According to r2SCAN+rVV10, β-GeS2 in P21/c has an elastic shear modulus of 11 GPa and a Young's modulus E of 27 GPa. Measurements on GeS2 (amorphous) find a shear modulus of 8.9 GPa and a Young's modulus of 20 GPa.
At the DFT-r2SCAN level, Cd7ZnTe8 in F-43m shows a clamped-ion permittivity ε<sub>∞</sub> computed with the r2SCAN functional of 7.56.